{"formula": "Ba2PdTaO6", "sg": "Fm-3m", "xc": "r2SCAN meta-GGA", "nearest neighbours (Ta–O) [Å]": 1.98, "nearest neighbours (Pd–O) [Å]": 2.11, "nearest neighbours (Ba–O) [Å]": 2.90}